First-principles data

tetragonal Cr5B3 (101)/cubic CdS (110) interface | r²SCAN+rVV10 with HSE06 band edges (remark: this method failed a lab check: a barrier's change between two metals on one substrate) | Ec − EF at the interface: 0.04 eV | EF − Ev at the interface: 2.07 eV
TiN (100) contact to 1L-GaTe | r²SCAN+rVV10 with HSE06 band edges (remark: this method failed a lab check: a barrier's change between two contacts, against spectra) | Ec − EF at the interface: 0.22 eV | EF − Ev at the interface: 1.903 eV
Nb3Ir in contact with O-terminated diamond (001) | r²SCAN with HSE06 band edges (remark: this method failed its lab check) | Ec − EF at the interface: 3.54 eV | EF − Ev at the interface: 1.76 eV
R-3m Y2C(0001) on Fm-3m Na2Te(111) | r²SCAN+rVV10 with HSE06 band edges (remark: this method failed a lab check: a barrier's change between two metals on one substrate) | Ec − EF at the interface: -0.30 eV | EF − Ev at the interface: 3.02 eV
TaNi3 on β-Ga2O3(001) | r²SCAN with HSE06 band edges (remark: this method failed its lab check) | Ec − EF at the interface: 0.34 eV | EF − Ev at the interface: 3.85 eV
Cmcm ScGe2(010) on Pnma BaCu2S2(001) | r²SCAN+rVV10 with HSE06 band edges (remark: this method failed a lab check: a barrier's change between two metals on one substrate) | Ec − EF at the interface: 0.79 eV | EF − Ev at the interface: 1.24 eV
Rh3Te2 in contact with ZnO (10-10) | r²SCAN with HSE06 band edges (remark: this method failed its lab check) | Ec − EF at the interface: 0.34 eV | EF − Ev at the interface: 2.16 eV
NiB in contact with AlP (001) | r²SCAN with HSE06 band edges (remark: this method failed its lab check) | Ec − EF at the interface: 0.79 eV | EF − Ev at the interface: 1.47 eV
a-B0.7La0.3O1.09N0.27–GaN interface | r²SCAN with hybrid band edges (remark: a learned potential made the glass; this method failed a lab check: barrier for electrons) | conduction band offset (B0.7La0.3O1.09N0.27 relative to GaN): 2.882 eV
ScRu on SiGe(001) | r²SCAN with HSE06 band edges (remark: this method failed its lab check) | Ec − EF at the interface: 0.56 eV | EF − Ev at the interface: 0.48 eV
CoSi2 in contact with Si (001), with interfacial Mo | r²SCAN with HSE06 band edges (remark: this method failed its lab check) | Ec − EF at the interface: 0.61 eV | EF − Ev at the interface: 0.51 eV
Gd5Si3 in contact with Si (111), with interfacial Pd | r²SCAN with HSE06 band edges (remark: this method failed its lab check; 4f levels left out) | Ec − EF at the interface: 0.29 eV | EF − Ev at the interface: 0.83 eV